Simulation summary

Calculations on an O atom (bonded to 3 In and 1 Zn; 2.36 Å from the defect) at interstitial H (charge -1; as a hydroxyl; nearest metals Ga at 2.4 Å, In at 2.5 Å, Zn at 2.6 Å, In at 2.7 Å and Zn at 2.7 Å) in amorphous InGaZnO4 (cooled at 270 K/ps) with r²SCAN (remark: not checked against measurements; a learned potential made the glass; it may ionize in a larger cell; metals trap two of the electrons, and in HSE06 such forms are almost never as stable as charge +1; includes a lasting rearrangement of the glass; without the cell's charged background, about 0.2 eV higher per unit of positive charge; with the core hole its sign may differ) yield an initial-state O 1s core-level shift (CLS) from the mean O binding energy in the defect-free film of -0.07 eV and an O 1s binding energy shift in the initial-state approximation, relative to the same atom without the defect of -0.09 eV.